First-principles data

Calculations on cubic LaPdF6 [Fm-3m] with r2SCAN meta-GGA yield a nearest neighbours (Pd–F) of 2.02 Å and a nearest neighbours (La–F) of 2.32 Å.